According to ωB97M(2)//PBE0-D3(BJ), the gas-phase reaction AlH2(SiH3) → AlH + SiH4 (remark: not checked against measurements) has a ΔH‡_298K for a single step of 183.2 kJ mol⁻¹. According to ωB97M-V//PBE0-D3(BJ), the gas-phase reaction Si(NHEt)(NMe2)3 → Si(NH2)(NMe2)3 + C2H4 (remark: not checked against measurements) has a ΔH‡_298K for a single step of 288.7 kJ mol⁻¹, a single-step Gibbs free energy barrier at 298 K and 1 bar of 289 kJ mol⁻¹, a single-step Gibbs free energy barrier at 500 K and 1 bar of 289 kJ mol⁻¹ and a single-step Gibbs free energy barrier at 700 K and 1 bar of 289 kJ mol⁻¹.